Simulation summary

Li₃Zr₂Ir₄Te₁₂ in Pm, #6
functional: r²SCAN+rVV10
V/N: 25 Å³/atom